When p-type carriers in InMoO4F (space group C2/m, monoclinic) is calculated with r2SCAN+SOC (remark: The holes are so heavy that they may hop rather than move in bands, which the calculation assumes), the Seebeck coefficient at 600 K (doping 1e+18 per cm³) is 815 μV/K, the Seebeck coefficient at 600 K (doping 1e+19 per cm³) is 617 μV/K, the Seebeck coefficient at 600 K (doping 1e+20 per cm³) is 418 μV/K and the Seebeck coefficient at 600 K (doping 1e+21 per cm³) is 220 μV/K.
We ran r2SCAN+SOC on electrons in Nb2Rh2GaSb (space group I-42d) (remark: The undoped crystal's own electrons and holes change the coefficient by 10 μV/K or more up to 10¹⁸ per cm³ at 600 K and up to 10¹⁹ at 900 K, and the second set's often at heavier doping and lower temperature too. Those values hang on the gap, and on giving electrons and holes the same relaxation time. HSE06 gives these bands a gap of 0.91 eV) and found that its Seebeck coefficient at 600 K (doping 1e+18 per cm³) is -464 μV/K, its Seebeck coefficient at 600 K (doping 1e+19 per cm³) is -338 μV/K, its Seebeck coefficient at 600 K (doping 1e+20 per cm³) is -163 μV/K and its Seebeck coefficient at 600 K (doping 1e+21 per cm³) is -46 μV/K.
We ran HSE06+SOC on electron carriers in Ca3N2 (space group R-3c, rhombohedral) and found that its Seebeck coefficient at 600 K (doping 1e+18 per cm³) is -426 μV/K, its Seebeck coefficient at 600 K (doping 1e+19 per cm³) is -234 μV/K and its Seebeck coefficient at 600 K (doping 1e+20 per cm³) is -83 μV/K.
We ran r2SCAN+SOC on electron carriers in Ge2Se3S (space group Cm, monoclinic) and found that its Seebeck coefficient at 600 K (doping 1e+18 per cm³) is -503 μV/K, its Seebeck coefficient at 600 K (doping 1e+19 per cm³) is -307 μV/K, its Seebeck coefficient at 600 K (doping 1e+20 per cm³) is -132 μV/K and its Seebeck coefficient at 600 K (doping 1e+21 per cm³) is -55 μV/K.